Simulation summary

r²SCAN+rVV10 run on Ir_2 cluster adsorbed on a freestanding MoS2 monolayer with a top-side S vacancy concentration of 1/16, before reaction with the surface (remark: this method missed its lab check; only one of the forms has an atom in the vacancy) finished: energy of the heaped or upright form less the flat-lying form = 3.04 eV
r²SCAN+rVV10 run on zinc cluster (n = 5) on a bare TiN(111) substrate with an titanium-terminated surface, before reaction with the surface (remark: this method missed its lab check; a larger cell may hold a lower, longer shape; the slab's magnetism may be an artefact) finished: energy of the heaped or upright form less the flat-lying form = 1.12 eV
rev-vdW-DF2 run on In_3 supported on hydroxylated α-Al2O3 (0001) with 15.3 bridging OH/nm², before reaction with the surface (remark: the same calculation in r2SCAN+rVV10 missed its lab check) finished: energy of the heaped or upright form less the flat-lying form = 0.09 eV
r²SCAN+rVV10 run on W_3 on the (101) face of α-cristobalite SiO2, single silanol number 4.9 OH/nm², before reaction with the surface (remark: this method missed its lab check; may include a change of the surface itself; rests on an intact structure that is metastable against reacting with the surface; the flat form isn't level) finished: energy of the heaped or upright form less the flat-lying form = -0.11 eV
RPBE run on Bi_4 on clean distorted-cubic TaN(100), before reaction with the surface (remark: the same calculation in r2SCAN+rVV10 missed its lab check; a soft, vacancy-free slab, unlike the real crystal) finished: energy of the heaped or upright form less the flat-lying form = 1.12 eV
DFT-PBEsol run on 3-atom Cu cluster on Ru(0001), with a full layer of H in fcc hollows, before reaction with the surface (remark: the same calculation in r2SCAN+rVV10 missed its lab check) finished: energy of the heaped or upright form less the flat-lying form = 0.94 eV
DFT-PBEsol run on 3-atom Cu cluster on H-passivated Si(111) with one H per surface Si atom, before reaction with the surface (remark: the same calculation in r2SCAN+rVV10 missed its lab check; rests on an intact structure that is metastable against reacting with the surface) finished: energy of the heaped or upright form less the flat-lying form = -0.17 eV